Mo₃VTe₈ in P6̄m2, neutral molybdenum vacancy defect (site 1 of 2), 36-atom supercell, elemental reference states | SOGGA (remark: doubtful: it includes the strain energy of another functional's geometry) | formation enthalpy: 3.8 eV
P2WO8 in P-1, S substituting for O (site 4 of 6), 1 in 32 | optB88-vdW (remark: doubtful: it includes the strain energy of another functional's geometry) | ΔE_sub: 3.9 eV
Ag₇Cu in P1̄, neutral silver vacancy defect (site 4 of 4), Cu-rich case, periodic cell with 24 atoms | GAM (remark: doubtful: it includes the strain energy of another functional's geometry) | formation enthalpy: 0.8 eV
Ti3TaC2 in R-3m, neutral Ti vacancy, 24-atom cell | DFT-r2SCAN | average outward displacement of the defect's nearest neighbors: 0.041 angstrom | maximum change in position of a host atom: 0.101 angstrom
LiCrSe₂(112̄0) in R3̄m, d_slab = 11.0 Å | DFT-HSE06 | calculated band-gap energy: 0.8 eV
ordered Ge₀.₇₅Si₀.₂₅ in Pmmn, neutral silicon vacancy defect, 32-site supercell | GFN1-xTB (tight binding) | calculated energy gap between occupied and unoccupied states: 0.000 eV
KNa₂Sb, film with its surfaces parallel to the (110) planes, roughly 8 Å in thickness, outermost Na sites occupied by Li | DFT (LDA) | conduction band minimum below the vacuum level: 3.3 eV
IrPt₇ in Fm3̄m, neutral iridium vacancy defect, Pt-rich case, periodic cell with 32 atoms | DFT-PBEsol | formation enthalpy: 1.3 eV
Sr2Sn2Bi in Cmmm, (110) surface, 13.1 Å film | r2SCAN+SOC (remark: doubtful: it includes the strain energy of another functional's geometry) | surface formation energy: 0.5 J m⁻²
BaCaMg in I4mm, neutral barium vacancy defect, 27-atom supercell, elemental reference states | DFT-r2SCAN | formation enthalpy: 1.4 eV
UAsTe in P4/nmm | HISS | largest atomic spin magnetic moment: 2.481 μB; vs expt.: UAsTe (I4/mmm): ordered moment = 1.29 μB (for U, neutron diffraction)
SrCuGaN(100) in P4/nmm, d_slab = 11.2 Å | DFT-r2SCAN | surface formation energy: 1.0 J m⁻²
TlTaF₆(001) in Fm3̄m, d_slab = 9.4 Å | HISS | calculated band-gap energy: 7.4 eV
corundum-type V₂O₃, indium-on-vanadium substitution, 1 out of 16 | DFT-r2SCAN | a: 5.012 angstrom | unit-cell parameter c: 14.02 angstrom | ⟨d_NN⟩ (dopant site, 6-fold coordination): 2.151 angstrom | ΔV_atom/V_atom: 1.605 %
CaPt₂In in P6₃/mmc, zirconium-on-calcium substitution, 1 out of 8 | N12 | electronic density of states near the Fermi level (within about 0.4 eV): 0.446 states/eV per atom
SnGe₆ in Imm2, arsenic-on-germanium substitution (site 2 of 7), 1 out of 24 | PET-OMat-S (machine-learned potential) | ΔE_sub: 0.2 eV